crystal  space group  functional  E_form [eV/atom]  experimental value
CoGe7  P-1  r2SCAN meta-GGA  0.06  -
SnMo3SiN5  P-1  r2SCAN+rVV10  -0.69  -
SbAs3Te6  P21/m  r2SCAN+rVV10  -0.01  -
Ag2Zn3SiAs4  Pmma  r2SCAN meta-GGA  -0.15  -
Bi2Ru2O7  Fd-3m  r2SCAN meta-GGA  -1.23  -
potassium cyanide  Cc  r2SCAN meta-GGA  -0.38  KCN (Fm-3m): formation enthalpy = -113 kJ/mol (298 K)
Ni3Pd6Sb  C2/m  r2SCAN meta-GGA  -0.12  -
Pd3InSi4  R-3m  r2SCAN meta-GGA  -0.18  -
TiCoB  Pnma  r2SCAN meta-GGA  -0.62  -
TiIn2C  P4/nmm  r2SCAN meta-GGA  -0.34  -
ZnNiTiO(PO4)2  Pnma  r2SCAN+U  -2.40  -
YNb3O6  Cm  r2SCAN meta-GGA  -2.78  -